r2SCAN meta-GGA gives HfTi3O8 (#71) an enthalpy of mixing ΔH_mix from the P42/mnm end members TiO2 and HfO2 of 19.49 meV/atom.
r²SCAN+D3(BJ) gives HfTiO4 (#109) an enthalpy of mixing ΔH_mix from the P42/mnm end members TiO2 and HfO2 of 23.62 meV/atom.